DFT results

DFT-PBEsol run on (Al, Li) co-doped anatase TiO₂ (1 Al_Ti + 1 Li_i in 16 f.u.), lowest-energy configuration found, zero stress, space group C2, axes of the ideal anatase cell with a ≤ b (remark: not checked against measurements; includes local shifts around the defects) finished: mean polar displacement of Ti along a = 0.004 Å, mean polar displacement of Ti along b = 0.004 Å, mean polar displacement of Ti along c = 0.000 Å, ionic polarization from formal charges = 0.8 μC/cm²